First-principles data

| compound | system | theory | remark | result |
|---|---|---|---|---|
| unsupported 4-cation-layer Hf0.5Zr0.5O2 (-111) slab cleaved from the monoclinic P21/c phase | bare, with alternating planes of hafnium and zirconium | r²SCAN+rVV10 | not checked against measurements | cation layer 1 effective coordination number (layers numbered from the surface, mean of top and bottom) 5.8; cation layer 2 effective coordination number (layers numbered from the surface, mean of top and bottom) 6.8 |
| a free-standing (011) film of 8 cation layers cut from non-polar orthorhombic (Pbcn) HfO2 | indexed on a 4.9 × 5.7 × 5.2 Å cell, bare | r²SCAN+rVV10 | not checked against measurements | cation layer 1 effective coordination number (layers numbered from the surface, mean of top and bottom) 4.5; cation layer 2 effective coordination number (layers numbered from the surface, mean of top and bottom) 5.6; cation layer 3 effective coordination number (layers numbered from the surface, mean of top and bottom) 5.9; cation layer 4 effective coordination number (layers numbered from the surface, mean of top and bottom) 5.8 |
| freestanding ZrO2 membrane with (100) faces and 4 cation layers, derived from the polar oIII polymorph (Pca2_1) | P ∥ c, 2 × (O → 2 F) per face, 26 Å² cell | r²SCAN+rVV10 | not checked against measurements | cation layer 1 effective coordination number (layers numbered from the surface, mean of top and bottom) 6.5; cation layer 2 effective coordination number (layers numbered from the surface, mean of top and bottom) 6.8 |
| freestanding (11-20)-oriented α-Ga2O3 (corundum structure, R-3c) film 6 cation layers thick | hkl in the 5.0 × 5.0 × 13.4 Å cell setting, 2 HF/39 Å² adsorbed on each face | r²SCAN+rVV10 | not checked against measurements | cation layer 1 effective coordination number (layers numbered from the surface, mean of top and bottom) 5.2; cation layer 2 effective coordination number (layers numbered from the surface, mean of top and bottom) 5.6; cation layer 3 effective coordination number (layers numbered from the surface, mean of top and bottom) 5.7 |